Computed values

According to vdW-DF, ordered In0.5Sc0.5N (P3m1, no. 156) (remark: doubtful: it includes the strain energy of another functional's geometry) has a formation enthalpy of -1.02 eV per atom.
When RuZr (Pm-3m) is measured, the formation enthalpy is -150 kJ/mol (calorimetry). At the PET-OMat-S (machine-learned potential) level, B2 RuZr (Pm-3m) shows a formation enthalpy of -0.65 eV per atom.
According to rev-vdW-DF2, WMoSe4 (P-6m2) has a formation enthalpy of -0.64 eV per atom.
According to DFT-PBEsol, TiIrSi2 (Pmmm, no. 47) has a formation enthalpy of -0.61 eV per atom.
At the DFT-PBE level, Ba3HfTi2O9 (Cmm2, no. 35) (remark: doubtful: it includes the strain energy of another functional's geometry) shows a formation enthalpy of -3.20 eV per atom.
At the PET-OMat-S (machine-learned potential) level, FePd (R-3m, no. 166) shows a formation enthalpy of 0.00 eV per atom.
According to DFT (LDA), Li3Sb (P4/mmm, no. 123) has a formation enthalpy of -0.51 eV per atom.
According to PBE+rVV10L, ScNbO4 (Pmn21, no. 31) (remark: doubtful: it includes the strain energy of another functional's geometry) has a formation enthalpy of -2.93 eV per atom.